First-principles data

According to r2SCAN, RuTiNbC [P-6m2] has a mean density of states in a window of roughly ±0.2 eV centred on EF of 0.564 states/eV per atom.
According to sX-LDA, ScLa3O [Pm-3m] has a mean density of states in a window of roughly ±0.2 eV centred on EF of 0.719 states/eV per atom.
At the LDA level, Ti2LaSi2C [P4/mmm] shows a mean density of states in a window of roughly ±0.2 eV centred on EF of 0.436 states/eV per atom.
At the MS-B86bl level, AlTi2N [R-3m] shows a mean density of states in a window of roughly ±0.2 eV centred on EF of 0.443 states/eV per atom and an average band velocity magnitude at EF of 3.512 10⁵ m/s.
At the vdW-DF3-opt1 level, In5N2P2As [R3m] shows a mean density of states in a window of roughly ±0.2 eV centred on EF of 0.081 states/eV per atom.
At the r2SCAN level, Pd3Zn [Pm-3m] (+1.5% biaxial strain in the (001) plane) shows a mean density of states in a window of roughly ±0.2 eV centred on EF of 0.983 states/eV per atom, an average band velocity magnitude at EF of 3.675 10⁵ m/s, an E_strain of 1.303 meV atom⁻¹ and an average in-plane stress (σxx + σyy)/2 (tensile > 0) of 0.768 GPa.
According to HISS, W5Ta3 [Cmmm] has a mean density of states in a window of roughly ±0.2 eV centred on EF of 0.550 states/eV per atom.
At the r²SCAN+rVV10 level, MoNbAl2 [P4/mmm] (on the lattice of TiNbAl2) shows a mean density of states in a window of roughly ±0.2 eV centred on EF of 0.655 states/eV per atom, a Drude ħω_p (rms average over x, y and z) of 6.585 eV, a bare in-plane plasma frequency ωp,ab of 6.763 eV, a Drude plasma energy ħω_p along the c axis of 6.213 eV, an orientation-averaged ρλ product of 8.048 10⁻¹⁶ Ω m² and a basal-plane ρλ of 7.348 10⁻¹⁶ Ω m².
According to r2SCAN, RuRh [Pm-3m] (on the lattice of RhAl) has a mean density of states in a window of roughly ±0.2 eV centred on EF of 1.959 states/eV per atom and an average band velocity magnitude at EF of 3.283 10⁵ m/s.
At the BEEF-vdW level, ordered Hf0.5Zr1.5Zn [P4mm] shows a mean density of states in a window of roughly ±0.2 eV centred on EF of 1.015 states/eV per atom.
According to LDA, MnTiTe4 [P-3m1] (at 2 GPa) has a mean density of states in a window of roughly ±0.2 eV centred on EF of 0.645 states/eV per atom, a degree of spin polarisation around EF of -29.89 % and a largest atomic spin magnetic moment of 2.739 μ_B.
According to BEEF-vdW, RhCu2Al [F-43m] has a mean density of states in a window of roughly ±0.2 eV centred on EF of 0.444 states/eV per atom, an average band velocity magnitude at EF of 6.521 10⁵ m/s, a Drude ħω_p (rms average over x, y and z) of 6.659 eV and an orientation-averaged ρλ product of 8.418 10⁻¹⁶ Ω m².
At the rSCAN level, RhVMo2 [P4/mmm] shows a mean density of states in a window of roughly ±0.2 eV centred on EF of 1.027 states/eV per atom and an average band velocity magnitude at EF of 3.096 10⁵ m/s.
At the r²SCAN+D3(BJ)-ATM level, AlAgSc2 [Cmcm] shows a mean density of states in a window of roughly ±0.2 eV centred on EF of 0.627 states/eV per atom.
According to HSE06, IrNi2MgB [P4/mmm] (on the lattice of IrNi2InB) has a mean density of states in a window of roughly ±0.2 eV centred on EF of 0.127 states/eV per atom and a largest atomic spin magnetic moment of 0.071 μ_B.
According to WC, VSe (vanadium(II) selenide) [P6_3/mmc] (+1% uniaxial strain along [0001]) (remark: not the ground state) has a mean density of states in a window of roughly ±0.2 eV centred on EF of 0.993 states/eV per atom, an average band velocity magnitude at EF of 2.328 10⁵ m/s, a degree of spin polarisation around EF of 59.70 % and a largest atomic spin magnetic moment of 2.287 μ_B.
According to HISS, Ta7Ni [P4/mmm] (on the lattice of TiTa7) has a mean density of states in a window of roughly ±0.2 eV centred on EF of 0.688 states/eV per atom.
At the PBEsol+SOC level, Ti3Ag4 [I4/mmm] shows a mean density of states in a window of roughly ±0.2 eV centred on EF of 0.574 states/eV per atom, a largest atomic spin magnetic moment of 0.501 μ_B and a maximum absolute local orbital moment of 0.010 μ_B.
According to revTPSS, TiRuCN [P-3m1] has a mean density of states in a window of roughly ±0.2 eV centred on EF of 0.635 states/eV per atom.
At the LDA level, MnSnO3 (manganese metastannate) [R-3] (on the lattice of MgSnO3) shows a mean density of states in a window of roughly ±0.2 eV centred on EF of 0.314 states/eV per atom, a degree of spin polarisation around EF of 99.97 % and a largest atomic spin magnetic moment of 4.392 μ_B.
At the PBEsol level, GaLuY2O [P4/mmm] (at 15 GPa) shows a mean density of states in a window of roughly ±0.2 eV centred on EF of 0.425 states/eV per atom.
According to r2SCAN, AgLaMgY [F-43m] has a mean density of states in a window of roughly ±0.2 eV centred on EF of 1.094 states/eV per atom, an average band velocity magnitude at EF of 2.815 10⁵ m/s, a Drude ħω_p (rms average over x, y and z) of 3.469 eV and an orientation-averaged ρλ product of 16.67 10⁻¹⁶ Ω m².
At the PBEsol level, TiRh5 [Cmmm] (at 10 GPa) shows a mean density of states in a window of roughly ±0.2 eV centred on EF of 1.017 states/eV per atom.
According to HISS, Mo4CoNb [Cmm2] (+2.4% biaxial strain in the (001) plane, other dimensions held) has a mean density of states in a window of roughly ±0.2 eV centred on EF of 0.492 states/eV per atom, an E_strain of 32.59 meV atom⁻¹ and an average in-plane stress (σxx + σyy)/2 (tensile > 0) of 13.78 GPa.
According to LDA, Pt4MoTa [Pmmm] has a mean density of states in a window of roughly ±0.2 eV centred on EF of 0.588 states/eV per atom.
According to r²SCAN+rVV10, IrPt2Al2 [P-3m1] (at 10 GPa) has a mean density of states in a window of roughly ±0.2 eV centred on EF of 0.215 states/eV per atom.
At the PBEsol level, Co2Al2Si [P-3m1] (+2% uniaxial strain along [0001]) shows a mean density of states in a window of roughly ±0.2 eV centred on EF of 0.607 states/eV per atom, an E_strain of 3.924 meV atom⁻¹ and a longitudinal stress in uniaxial tension (+) or compression (−) of 4.951 GPa.
At the HISS level, GaRhSr [P4/nmm] (-0.75% biaxial strain in the (001) plane) shows a mean density of states in a window of roughly ±0.2 eV centred on EF of 0.142 states/eV per atom, an E_strain of 1.317 meV atom⁻¹ and an average in-plane stress (σxx + σyy)/2 (tensile > 0) of -1.118 GPa.
According to PBEsol, AuNiZr2 [P4mm] has a mean density of states in a window of roughly ±0.2 eV centred on EF of 0.680 states/eV per atom, an average band velocity magnitude at EF of 3.734 10⁵ m/s, a polycrystalline shear modulus in the Voigt-Reuss-Hill approximation of 54.05 GPa, a VRH-averaged elastic modulus E of 143.5 GPa, an elastic modulus C11 of 188.1 GPa and an elastic modulus C12 of 107.0 GPa.
According to LDA+SOC, ordered Zr0.5Ti0.5Te2 [P2/m] (+2.4% biaxial strain in the (100) plane) has a mean density of states in a window of roughly ±0.2 eV centred on EF of 0.443 states/eV per atom.
At the optB88-vdW level, CuCoSr2 [R3m] shows a mean density of states in a window of roughly ±0.2 eV centred on EF of 0.841 states/eV per atom, an average band velocity magnitude at EF of 2.211 10⁵ m/s, a degree of spin polarisation around EF of -31.88 % and a largest atomic spin magnetic moment of 0.465 μ_B.
According to HSE06, Y2LaNC2 [P-3m1] (+2% biaxial strain in the (0001) plane) has a mean density of states in a window of roughly ±0.2 eV centred on EF of 0.791 states/eV per atom, an E_strain of 10.35 meV atom⁻¹ and an average in-plane stress (σxx + σyy)/2 (tensile > 0) of 4.609 GPa.